First-principles data

We ran B2GP-PLYP-D3(BJ)//ωB97X-D3(BJ) on the gas-phase dissociative ionization e⁻ + C2F → CF + C⁺ + 2 e⁻ (parent molecule: fluoroethynyl radical) (remark: not checked against measurements) and found that its thermodynamic energy threshold E_thr at 0 K is 16.45 eV.
We ran transition-state theory on ωB97M-V//r2SCAN+rVV10 on the reaction Ru(PhEt)(Et-chd·H)* + H2 → RuH(PhEt)* + Et-chd·H2 on methylated amorphous SiO2 (a model of SiOCH), with 2.8 Si-CH3 and 1.4 OH per nm², carrying the product of O-H* + Ru(PhEt)(Et-chd) → O-Ru(PhEt)(Et-chd·H)* (1.45 nm² surface unit cell, gas-phase pressure of 10 Pa) (remark: not checked against measurements; a higher saddle may lie on the way; a lower path may exist; an unconfirmed saddle; its electronic state is in doubt; one patch of a glass that a learned potential made; the slab may have a lower form; with estimated vibrations) and found that its log10(r_net / s⁻¹) per site at 150 °C, competing reactions neglected is -14.2, its log10(r_net / s⁻¹) per site at 250 °C, competing reactions neglected is -11.0, its log10(r_net / s⁻¹) per site at 350 °C, competing reactions neglected is -8.7 and its log10(r_net / s⁻¹) per site at 450 °C, competing reactions neglected is -7.1.
When Cr on Zr's site in monoclinic ZrO2 [P21/c] (net spin 0 μB at charge +2 and 1 μB at charge +1) is calculated with HISS (remark: the same atoms are lower as another defect; the spin is unsure; a lower electronic state was found; the host also self-traps holes; such barriers missed their lab check, and real ones can be far lower), the classical h⁺ capture barrier (CCD curve crossing, q_initial = +1) is 0.18 eV and the non-radiative hole-capture barrier by Marcus theory, starting from charge state +1 is 0.15 eV.
When an ordered monolayer of the thiol C11H24S (R-SH → RS* + ½ H2, R = undecyl) on bare (111)-oriented gold surface (Γ = 4.58 molecules nm⁻², 1/cell) is calculated with BEEF-vdW on rev-vdW-DF2 geometries (remark: not checked against measurements; without the herringbone reconstruction), the work function of the bare surface is 5.34 eV.
We ran ωB97M-V/SMD//B3LYP-D4 on the aqueous cleavage of the Sn-O bond of Sn(OH)3-OSn(OH)3 (a cluster model of SnO2) by HF (2 further explicit waters, etchant at 1 mol/L, a path on which the metal first binds the new group) (remark: this method missed its lab check; the metal has fewer neighbors than in many solids, so may react far more easily than its film; the metal may hold too few waters; ωB97M-V's barriers on metals are below measured ones; forms with a further bridge, which can be much lower, were left out) and found that its Gibbs energy of activation at 25 °C taken as the largest increase from the reactants or any preceding minimum is 43.3 kJ mol⁻¹ and its log10 of the Eyring rate constant per bond (s⁻¹) at 25 °C and 1 M etchant is 5.2.
When the gas-phase ion-pair formation e⁻ + MePO3H2 → CH3P(O)OH⁺ + OH⁻ + e⁻ (parent molecule: methylphosphonic acid) is calculated with PBE0-D3(BJ)//ωB97X-D3(BJ) (remark: not checked against measurements), the thermodynamic energy threshold E_thr at 0 K is 10.96 eV.
When Mg/Zr co-substituted wurtzite AlN with cation-site fractions of 16.7% Mg and 16.7% Zr ((0001) film, in-plane biaxial strain +2%, a single quasi-random Al32Mg8Zr8N48 configuration) is calculated with r2SCAN+rVV10 (remark: not checked against measurements), the open-circuit longitudinal sound velocity along the c axis is 8.40 km/s.
When Sr4Zr3O10 [P21/c] is calculated with HSE06 on r2SCAN+rVV10 geometries (remark: the Ruddlesden-Popper cell can't hold tilts that may lower it), the calculated energy gap is 5.36 eV.
We ran HSE06 on r2SCAN geometries on a Ga atom (bonded to 4 O at 1.80 to 1.91 Å) (the higher in coupling of 2 such) in InGaZnO4 quenched into the amorphous state at 270 K ps⁻¹ (melt-quench model no. 7, without defects) (remark: such values missed their lab check; a learned potential made the glass) and found that its gallium-71 quadrupolar coupling C_Q is 25.1 MHz.
We ran LC-ωPBE-D3(BJ)/SMD//B3LYP-D4 on the aqueous cleavage of the Si-O bond of C8H24O4Si4 (SMILES C[Si]1(C)O[Si](C)(C)O[Si:1](C)(C)[O:2][Si](C)(C)O1, between its mapped atoms) by acid hydrolysis with H3O⁺ (associative attack at 1 molar etchant, with 3 more water molecules included explicitly) (remark: this method missed its lab check; the change with temperature is unreliable; probably too high, as the hydronium must stay beside the bond) and found that its log10 of the Eyring rate constant per bond (s⁻¹) at 80 °C and 1 M etchant is -3.4 and its log10 of the Eyring rate constant per bond (s⁻¹) at 160 °C and 1 M etchant is -2.4.
When In on Hf's site in 1T-HfS2 [P-3m1] is calculated with DD-RSH-CAM (remark: a lower state may be missing; a charge may not be stable; this method missed its lab check), the (+/−) CTL above the VBM is 0.08 eV and the (+/−) CTL below the CBM is 1.97 eV.
When a free-standing (100) film of 6 cation layers cut from θ (C2/m) Al2O3 (indexed on a 11.8 × 2.9 × 5.6 Å cell, 2×1 cell, with 2 H2O taken up on each face per 33 Å² cell) is calculated with PBEsol on r2SCAN+rVV10 geometries (remark: not checked against measurements; sensitive to the arrangement of H), the absolute difference in E_vac between the top and bottom surfaces is 0.00 eV.
We ran LAK on r2SCAN geometries on a Zn atom (neighbours O at 1.96, 1.97, 2.01 and 2.16 Å; nearest metal Zn at 2.86 Å; 5.07 Å from the defect) at an O vacancy holding two H (charge +1; as one H on metal and a hydroxyl; the missing O was bonded to 3 Ga; nearest metals Ga at 1.8 Å, Ga at 1.9 Å, Ga at 2.3 Å, Zn at 2.8 Å and Ga at 3.0 Å) in amorphous Ga-Zn oxide (Ga:Zn = 5:1) (remark: a learned potential made the glass; this form is never the stable one in HSE06) and found that its s contribution to the local spin moment in the PAW sphere is 0.004 electrons, its α minus β p-electron population in the atom's PAW sphere is 0.002 electrons and its atomic d spin population ρd within the PAW radius is 0.001 electrons.
When O_i in a-In-Ga-O (In:Ga = 1:5) (site that forms a peroxide in charge state 0, with one O bonded to Ga at 1.88 Å and In at 2.13 Å and the other to Ga at 1.96 and 1.98 Å) is calculated with HSE06 (relaxed in HSE06) (remark: a learned potential made the glass; not checked against measurements, and a related check on crystals missed; one site in one model), the (0/−) CTL below the CBM is 1.19 eV, the (−/2−) CTL below the CBM is 1.45 eV, the (0/2−) CTL above the VBM is 1.89 eV, the (0/−) CTL above the VBM is 2.02 eV and the (−/2−) CTL above the VBM is 1.76 eV.
When the gas-phase ion-pair formation e⁻ + CuCp(C2Me2) → CuCp⁻ + MeC≡CMe⁺ + e⁻ (C2Me2: 2-butyne) is calculated with B2GP-PLYP-D3(BJ)//ωB97X-D3(BJ) (remark: not checked against measurements; a structure keeps a stray imaginary mode), the thermodynamic energy threshold E_thr at 0 K is 10.39 eV.
We ran r2SCAN-D4//ωB97X-D3(BJ) on the gas-phase dissociative electron attachment e⁻ + Ga(EtCp)Me2 → GaMe2 + EtCp⁻ (remark: not checked against measurements) and found that its thermodynamic energy threshold E_thr at 0 K is 1.20 eV.